Q: What does r2SCAN+rVV10 give for polar orthorhombic (Pca21) Hf0.5Zr0.5O2 with Gd on 6.25% of the cation sites and compensating vacancies on 1.56% of the O sites ((001) film at +2% biaxial strain, one quasi-random Hf15Zr15Gd2O63 cell)?
A: The mean Bader charge of Gd is 2.20 e, the mean Bader charge of Hf is 2.73 e, the mean Bader charge of Zr is 2.69 e and the mean Bader charge of O is -1.36 e.

Q: What does r2SCAN+rVV10 give for P42/nmc tetragonal ZrO2 containing 6.25% gadolinium and 6.25% niobium on the metal sites (stress-free, one quasi-random Zr28Gd2Nb2O64 cell)?
A: The mean Bader charge of Gd is 2.22 e, the mean Bader charge of Zr is 2.70 e, the mean Bader charge of Nb is 2.84 e and the mean Bader charge of O is -1.34 e.

Task: estimate the r2SCAN+rVV10 result for polar orthorhombic (Pca21) ZrO2 with Gd on 6.25% of the cation sites and compensating vacancies on 1.56% of the O sites ((111) film at -1% biaxial strain, one quasi-random Zr30Gd2O63 cell).
Answer: mean Bader charge of Gd 2.21 e, mean Bader charge of Zr 2.68 e and mean Bader charge of O -1.35 e

Q: What does r2SCAN+rVV10 give for polar orthorhombic (Pca21) HfO2 with Gd on 6.25% of the cation sites and compensating vacancies on 1.56% of the O sites ((001) film at -1% biaxial strain, one quasi-random Hf30Gd2O63 cell)?
A: The mean Bader charge of Gd is 2.19 e, the mean Bader charge of Hf is 2.72 e and the mean Bader charge of O is -1.37 e.

Q: What does r2SCAN+rVV10 give for polar orthorhombic ZrO2 (space group Pca2_1) with 6.25% of the cations replaced by Gd and 6.25% by Ta (stress-free, one quasi-random Zr28Gd2Ta2O64 cell)?
A: The mean Bader charge of Gd is 2.21 e, the mean Bader charge of Zr is 2.69 e, the mean Bader charge of Ta is 3.04 e and the mean Bader charge of O is -1.34 e.

Task: estimate the r2SCAN+rVV10 result for tetragonal (P42/nmc) Hf0.5Zr0.5O2 co-doped with Gd on 6.25% and Ga on 6.25% of the cation sites, with compensating vacancies on 3.12% of the O sites (stress-free, one quasi-random Hf14Zr14Gd2Ga2O62 cell).
Answer: mean Bader charge of Gd 2.23 e, mean Bader charge of Hf 2.73 e, mean Bader charge of Zr 2.69 e, mean Bader charge of Ga 1.99 e and mean Bader charge of O -1.36 e